First-principles data

a Si dangling bond (backed by three O) with B in place of the Si near the interface of SiO2 on Si0.75Ge0.25(001) strained to Si (z = 3.6 Å into amorphous SiO2, with z = 0 at interface 2) was studied in HISS (remark: one site in one model; not checked against measurements), where its passivation reaction energy (negative if exothermic) exchanging atoms with α-rhombohedral B and Si (Fermi level at mid-gap of Si0.75Ge0.25) equals -0.99 eV.
A Si dangling bond (backed by three Si, a centre of the Pb family) with B in place of the Si near the interface of Si4O5N2 on Si(001) (in the silicon, 0.9 Å away from interface 1) was studied in HISS (remark: one site in one model; not checked against measurements), where its passivation reaction energy (negative if exothermic) exchanging atoms with α-rhombohedral B and Si (Fermi level at mid-gap of Si) equals 0.57 eV.
an undercoordinated Si site (one dangling bond, three bonds to Si) occupied by B instead of Si near the interface between a film of HfO2 and its Si(001) substrate (0.7 Å into the silicon from its lower (001) interface with HfO2 (interface 2)) was studied in HISS (remark: one site in one model; not checked against measurements), where its passivation reaction energy (negative if exothermic) exchanging atoms with α-rhombohedral B and Si (Fermi level at mid-gap of Si) equals 1.06 eV.